First-principles data

[PET-OMAD-S (machine-learned potential)] TaNb2W3Al2 (C2): formation enthalpy = -0.1 eV per atom